Within r²SCAN, a defect pair of yttrium at the calcium position and sodium at the calcium position (Y(Ca)–Na(Ca)) in CaF2 in Fm-3m (in the q = 0 charge state) (remark: such values missed their lab check, which had only other elements) is found to have an initial-state F 1s binding-energy shift from the perfect crystal (mean over 2 atoms 1.4 Å from the defect's centre) of 0.23 eV, an initial-state F 1s binding-energy shift from the perfect crystal (mean over 4 atoms 3.0 Å from the defect's centre, the lower in value of 2 sorts there) of -0.46 eV, an initial-state F 1s binding-energy shift from the perfect crystal (mean over 4 atoms 3.0 Å from the defect's centre, the higher in value of 2 sorts there) of 0.53 eV, an initial-state F 1s binding-energy shift from the perfect crystal (mean over 2 atoms 4.1 Å from the defect's centre, the lower in value of 2 sorts there) of -0.52 eV and an initial-state F 1s binding-energy shift from the perfect crystal (mean over 2 atoms 4.1 Å from the defect's centre, the higher in value of 2 sorts there) of 0.55 eV.